r2SCAN meta-GGA predicts that Na2Pb(CO3)2 [R-3] has a net moment of 0.00 μB per atom.
r2SCAN meta-GGA predicts that ThCo4Ni4BeSi4 [I4/mcm] has a calculated band gap of 0.00 eV.